r2SCAN+U gives triclinic AgCoPO4 (space group P-1, No. 2) a mean atoms-in-molecules (AIM) charge on Ag of 0.70 e, a mean atoms-in-molecules (AIM) charge on Co of 1.47 e, a mean atoms-in-molecules (AIM) charge on P of 3.87 e and a mean atoms-in-molecules (AIM) charge on O of -1.51 e. r2SCAN gives orthorhombic CuAu8Si2 (space group Immm, No. 71) a mean atoms-in-molecules (AIM) charge on Cu of 0.44 e, a mean atoms-in-molecules (AIM) charge on Au of -0.32 e and a mean atoms-in-molecules (AIM) charge on Si of 1.06 e. r2SCAN gives orthorhombic La3Mg4Pd4 (space group Immm, No. 71) a mean atoms-in-molecules (AIM) charge on La of 1.37 e, a mean atoms-in-molecules (AIM) charge on Mg of 1.37 e and a mean atoms-in-molecules (AIM) charge on Pd of -2.40 e. r2SCAN gives orthorhombic HfMnAl (space group Imma, No. 74) a mean atoms-in-molecules (AIM) charge on Hf of 1.05 e, a mean atoms-in-molecules (AIM) charge on Mn of -0.93 e and a mean atoms-in-molecules (AIM) charge on Al of -0.11 e.